DFT results

[HISS] a Ga dangling bond (backed by three N) near the interface of SiO2 on the polar faces of Al0.25Ga0.75N, 0.6 Å into the Al0.25Ga0.75N from interface 1, the metal face, (0001), of Al0.25Ga0.75N against SiO2, total charge 0, reaction: among the atoms of Ga• + HF, a step that breaks F-H and forms Al-F and O-H (remark: one path at one site in one model; an end point may not be fully relaxed; the start is hardly a minimum; not checked against measurements): energy of the initial state relative to the neutral dangling bond alone and HF in the gas = -0.49 eV
[HSE] Ge2O≡Si• center near the interface of HfO₂/SiO₂ with Si₀.₇₅Ge₀.₂₅(001) coherently strained to Si, 0.4 Å into the Si0.75Ge0.25 from interface 4, the lower (001) face of Si0.75Ge0.25 against SiO2, total charge 0, reaction: Si• + HF → Si-F + H (remark: one path at one site in one model; the molecule starts bonded to another atom; the released atom ends up bonded, not free; an end point may not be fully relaxed; the path dips below its start; not checked against measurements): energy of the initial state relative to the neutral dangling bond alone and HF in the gas = -0.61 eV
[LC-ωPBE] Ge dangling bond backed by two Si and one Ge near the interface of SiO₂ on relaxed Si₀.₂₅Ge₀.₇₅(001), 0.9 Å into the Si0.25Ge0.75 from interface 1, total charge 0, reaction: Ge• + HF → Ge-F + H (remark: one path at one site in one model; the released atom ends up bonded, not free; an end point may not be fully relaxed; not checked against measurements): energy of the initial state relative to the neutral dangling bond alone and HF in the gas = -0.08 eV, energy of the transition state relative to the neutral dangling bond alone and HF in the gas = 1.54 eV